DFT results

Q: What does HSE06 ΔSCF on r2SCAN geometries give for C on O's site next to W on Hf's site in monoclinic HfO2 (space group P21/c) (charge 0, on the O site with 3 Hf at 2.04 to 2.14 Å, atom: Hf with 6 O at 2.04 to 2.24 Å and 1 C at 2.20 Å, 2.2 Å from the defect) (remark: such values missed their lab check, which had only other elements; the frozen core may make Hf's shifts 10 to 20% too large)?
A: The core-level Hf 4f binding-energy shift (relative to the perfect crystal) is -0.41 eV.

Q: What does r2SCAN ΔSCF on HSE06 geometries give for a Hf atom (bonded to 8 O at 2.03 to 2.80 Å; bonded to the added O; 2.1 Å into the amorphous HfO2 from the interface) at interstitial O (charge -2; 2.8 Å into the amorphous HfO2 from the interface) in a stack of amorphous HfO2 on amorphous SiO2 (remark: atoms' shifts narrowly missed their lab check; one small model of the interface; includes a wider rearrangement of the stack; atoms move off their sites; the frozen core made Hf's shifts 21% too large in test molecules)?
A: The core-level Hf 4f binding-energy shift (relative to the mean line inside the amorphous HfO2 without the defect) is -0.52 eV.

Q: What does r2SCAN ΔSCF give for substitutional Mg on the Zr site adjacent to substitutional Hf on the Zr site in baddeleyite (zirconium dioxide) (charge -2, atom: Hf with 7 O at 2.08 to 2.27 Å, part of the defect) (remark: such values missed their lab check, which had only other elements; the frozen core may make Hf's shifts 10 to 20% too large)?
A: The core-level Hf 4f binding-energy shift (relative to Hf on Zr's site at charge 0) is -0.37 eV, the initial-state part of the Hf 4f shift (relative to Hf on Zr's site at charge 0) is -0.36 eV and the final-state (screening) part of the Hf 4f shift (relative to Hf on Zr's site at charge 0) is -0.01 eV.

Q: What does r2SCAN ΔSCF on HSE06 geometries give for a Hf atom (bonded to 5 O at 2.02 to 2.18 Å; 2.1 Å from the defect's centre; 2.5 Å into the amorphous HfO2 from the interface) at an O vacancy (charge 0; 2.7 Å into the amorphous HfO2 from the interface) in a stack of HfO2 on Si(001) (remark: atoms' shifts narrowly missed their lab check; one small model of the interface; the frozen core made Hf's shifts 21% too large in test molecules)?
A: The core-level Hf 4f binding-energy shift (relative to the mean line inside the amorphous HfO2 without the defect) is -0.63 eV.

Task: estimate the HSE06 ΔSCF result for a Hf atom (bonded to 6 O at 2.02 to 2.16 Å; 2.4 Å from the defect's centre; 3.9 Å into the orthorhombic Hf0.5Zr0.5O2 from the interface) at an O vacancy (charge +2; 4.5 Å into the orthorhombic Hf0.5Zr0.5O2 from the interface) in a stack of o-Hf₀.₅Zr₀.₅O₂(100) on a-SiO₂ (remark: atoms' shifts narrowly missed their lab check; one small model of the interface; the alloy is an ordered stand-in; includes a wider rearrangement of the stack; the frozen core made Hf's shifts 21% too large in test molecules).
Answer: core-level Hf 4f binding-energy shift (relative to the mean line inside the orthorhombic Hf0.5Zr0.5O2 without the defect) 0.34 eV